Simulation summary

At the DFT-r2SCAN level, HfGeSiO6 (P2, #3) (remark: doubtful) shows a hole mass (harmonic mean over directions) of 2.587 m_e.

According to DFT-PBE, Cu4ScGa3O8 (P-3m1, #164) (remark: doubtful) has a hole mass (harmonic mean over directions) of 8.984 m_e.

At the r²SCAN+D3(BJ) level, ZrCl4 (P2/c, #13) (under 4 GPa) (remark: doubtful) shows a hole mass (harmonic mean over directions) of 1.290 m_e.

At the PBEsol+D3(BJ) level, α-NaOH (+4.5% (001) biaxial strain, out-of-plane dimension fixed) shows a hole mass (harmonic mean over directions) of 1.359 m_e.

According to DFT-PBEsol, Al6TeO12 (R-3) has a hole mass (harmonic mean over directions) of 1.101 m_e, a shear modulus (Hill average) of 116.8 GPa, a Young's modulus (Hill average) of 298.2 GPa, an elastic constant C11 of 380.9 GPa, an elastic constant C12 of 136.1 GPa and an elastic constant C13 of 157.7 GPa.

At the DFT-PBE level, CsRbSn2Cl6 (P4/mmm, #123) shows a hole mass (harmonic mean over directions) of 0.073 m_e.

According to PBEsol+D3(BJ), SrMg2Sb2 (P-3m1, #164) has a hole mass (harmonic mean over directions) of 0.220 m_e.

According to DFT-PBEsol, Bi2FeAlO6 (R-3, #148) (+1% (0001) biaxial strain) (remark: doubtful) has a hole mass (harmonic mean over directions) of 2.827 m_e.